DFT results

alpha-gallium oxide, P on the O site (P_{O}), with the pure elements as reservoirs; DFT-HSE06 (remark: an unsure finite-size correction; not checked against measurements); formation energy at the VBM for charge state +7: -11.02 eV
4H-silicon carbide in #186, Cl on the C site (Cl_{C}), on the 2b site with 4 Si neighbours at a mean 1.88 Å, in the growth that favours it most, with chemical potentials relative to the elements of -1.8 eV for Cl and -0.59 eV for C; r2SCAN with HSE06 band edges (remark: not converged with the cell's size; an unsure finite-size correction; not checked against measurements); formation energy at the VBM for charge state +3: 1.25 eV; formation energy with the Fermi level at midgap: 5.96 eV
HfZrO4 in Cmmm, In on Hf's site, in the growth that favours it most, with chemical potentials relative to the elements of -2.98 eV for In and -9.21 eV for Hf; r2SCAN with HSE06 band edges + a polaron self-interaction correction (remark: the host itself is unstable; the chemical potentials are unsure; not checked against measurements); formation energy at the VBM for charge state 0: 1.82 eV
zinc-blende ZnSe in #216, Sb on the Zn site (Sb_{Zn}), in the growth that favours it most, with chemical potentials relative to the elements of 0 eV for Sb and -1.23 eV for Zn; r2SCAN with HSE06 band edges (remark: not checked against measurements); formation energy at the VBM for charge state +2: 0.06 eV; formation energy at the VBM for charge state +1: 0.40 eV; formation energy at the VBM for charge state 0: 2.22 eV; formation energy at the VBM for charge state -1: 4.63 eV; formation energy with the Fermi level at midgap: 1.61 eV
arsenic triselenide in #12, O on the Se site (O_{Se}), on the 4i site with 3 As neighbours at a mean 2.64 Å, in the growth that favours it most, with chemical potentials relative to the elements of -2.17 eV for O and -0.2 eV for Se; r2SCAN+rVV10 with HSE06 band edges (remark: a lower state may be missing; not checked against measurements); formation energy at the VBM for charge state 0: 0.88 eV; formation energy at the VBM for charge state -2: 2.21 eV; formation energy with the Fermi level at midgap: 0.88 eV
ZnInGaO4 in R3m, Ba on In's site, in the growth that favours it most, with chemical potentials relative to the elements of -5.24 eV for Ba and -2.98 eV for In; r2SCAN with HSE06 band edges (remark: not checked against measurements); formation energy at the VBM for charge state +1: 4.62 eV; formation energy at the VBM for charge state 0: 3.86 eV; formation energy at the VBM for charge state -1: 4.60 eV; formation energy with the Fermi level at midgap: 3.09 eV
3R-indium monoselenide, Cl on the Se site (Cl_{Se}), on the 3a site with 3 In neighbours at a mean 2.65 Å, in the growth that favours it most, with chemical potentials relative to the elements of -2.02 eV for Cl and -1.31 eV for Se; r2SCAN+rVV10 with HSE06 band edges (remark: not checked against measurements); formation energy at the VBM for charge state +1: 0.00 eV; formation energy at the VBM for charge state -1: 2.30 eV; formation energy with the Fermi level at midgap: 0.58 eV
zinc-blende Ge₀.₅Si₀.₅, P on the Si site (P_{Si}), in the growth that favours it most, with chemical potentials relative to the elements of -0.36 eV for P and 0 eV for Si; r2SCAN with HSE06 band edges (remark: not checked against measurements); formation energy at the VBM for charge state +1: 0.12 eV; formation energy with the Fermi level at midgap: 0.67 eV
rutile titanium dioxide, As at an interstitial site (Asᵢ), in the growth that favours it most, with chemical potentials relative to the elements of 0 eV for As; r2SCAN with HSE06 band edges (remark: a lower state may be missing; an unsure finite-size correction; not checked against measurements); formation energy at the VBM for charge state +5: -9.50 eV; formation energy with the Fermi level at midgap: -1.06 eV
α-germanium telluride, S on the Te site (S_{Te}), in the growth that favours it most, with chemical potentials relative to the elements of -0.6 eV for S and -0.08 eV for Te; r2SCAN+rVV10 with HSE06 band edges (remark: the defect may not keep this charge in a larger cell; not checked against measurements); formation energy at the VBM for charge state -1: 1.48 eV
beta-silicon nitride in #176, P at an interstitial site (Pᵢ), in the growth that favours it most, with chemical potentials relative to the elements of 0 eV for P; r2SCAN with HSE06 band edges (remark: a lower state may be missing; not checked against measurements); formation energy at the VBM for charge state +2: 1.89 eV; formation energy at the VBM for charge state +1: 3.49 eV; formation energy at the VBM for charge state 0: 5.98 eV; formation energy at the VBM for charge state -1: 9.19 eV; formation energy at the VBM for charge state -2: 13.56 eV; formation energy at the VBM for charge state -3: 17.73 eV
alpha-germanium, Al at an interstitial site (Alᵢ), in the growth that favours it most, with chemical potentials relative to the elements of 0 eV for Al; r2SCAN with HSE06 band edges + a hydrogenic model with r2SCAN's band mass (remark: an unsure finite-size correction; a lower state may be missing; not checked against measurements); formation energy at the VBM for charge state 0: 3.47 eV
zirconia in #137, Pt on the Zr site (Pt_{Zr}), with the pure elements as reservoirs; DFT-HSE06 (remark: a hybrid suits this metal reservoir poorly; not checked against measurements); formation energy at the VBM for charge state -2: 16.74 eV; formation energy at the VBM for charge state -4: 25.23 eV
monoclinic hafnium oxide, Ru at an interstitial site (Ruᵢ), in the growth that favours it most, with chemical potentials relative to the elements of 0 eV for Ru; r2SCAN with HSE06 band edges (remark: a lower state may be missing; an unsure finite-size correction; not checked against measurements); formation energy at the VBM for charge state +5: -4.07 eV; formation energy at the VBM for charge state +4: -4.06 eV; formation energy at the VBM for charge state +3: -3.00 eV
CuAu-I Ga₀.₅Al₀.₅As, Co on the Al site (Co_{Al}), an ordered alloy, in the growth that favours it most, with chemical potentials relative to the elements of -0.17 eV for Co and -0.91 eV for Al; r2SCAN with HSE06 band edges (remark: not checked against measurements); formation energy at the VBM for charge state +2: 1.64 eV; formation energy at the VBM for charge state 0: 1.64 eV; formation energy at the VBM for charge state -1: 1.90 eV; formation energy at the VBM for charge state -2: 3.84 eV; formation energy with the Fermi level at midgap: 0.98 eV
corundum (alumina), As at an interstitial site (Asᵢ), with the pure elements as reservoirs; DFT-HSE06 (remark: a lower state may be missing; the guest may have taken a host atom's site; not checked against measurements); formation energy at the VBM for charge state -3: 29.61 eV